First-principles data

tetragonal Au5Al3 (P4/mmm, No. 123); GGA-PBEsol; formation energy from the elements: -0.36 eV/atom
hexagonal Ti2HfC (P63/mmc, No. 194); PET-OMat-S (machine-learned potential); formation energy from the elements: -0.46 eV/atom
trigonal PbMg2S3 (P3m1, No. 156); PET-OMat-S (machine-learned potential); formation energy from the elements: -1.03 eV/atom
TaCoCu2 (Pmmn); r²SCAN; formation energy from the elements: 0.02 eV/atom